Simulation summary

1. intermediate minimum on the potential energy surface for the gas-phase ligand exchange TaF5 + Ga(CH3)3 → Ta(CH3)F4 + Ga(CH3)2F, on the singlet surface, new bonds made with the old ones still present: ωB97X-D3(BJ) Ta-F distance (bond that the reaction breaks) 2.01 Å, Ta-F Mayer bond order (bond that the reaction breaks) 0.62, Ga-C distance (bond that the reaction breaks) 2.17 Å, Ga-C Mayer bond order (bond that the reaction breaks) 0.50, Ta-C distance (bond that the reaction forms) 2.38 Å, Ta-C Mayer bond order (bond that the reaction forms) 0.63